formula; symmetry; functional; bulk modulus [GPa]
Ba2Nb2Se2OF2; I4/mmm, #139; MACE-MPA-0 (machine-learned potential); 80